First-principles data

With hybrid DFT (HSE06), we obtain for In3BSbPAs2 in Cm a calculated band gap of 0.00 eV.
Calculations on PbGeO4 in P-421m with HISS yield a calculated band gap of 2.66 eV.
Calculations on In2Ga3P3TeSe2 in Pmm2 with DFT (r2SCAN) yield a mean distance from Te to its 2 nearest neighbours of 2.721 Å.
With DFT-PBEsol, we obtain for Pb5C4Ge in I-4m2 (+1% biaxial strain in the (001) plane) (remark: without LO-TO splitting) a highest zone-center phonon of 499 cm-1.
Calculations on CaIr2SiPb in I4mm with PET-OMAD-S (machine-learned potential) yield a lowest optical phonon at the zone centre (negative if imaginary) of 87.35 cm⁻¹.
With DFT-PBEsol, we obtain for TiTaIr2 in Pm a lowest optical phonon at the zone centre (negative if imaginary) of 84.89 cm⁻¹, an electron-phonon coupling constant λ of 0.630 and an electrons' mean free path at 300 K of 4.530 nm.
With hybrid DFT (HSE06), we obtain for Na2SeI4 in I4/mmm a calculated smallest direct gap of 2.407 eV, a hole mass (harmonic mean over directions) of 1.417 m_e, an elastic constant C11 of 36.06 GPa, an elastic constant C12 of 4.44 GPa, an elastic constant C13 of 1.02 GPa and an elastic constant C33 of 22.95 GPa.
With M06-SX, we obtain for Zn3SSe2 in P3m1 a volume of 21.6 Å³/atom.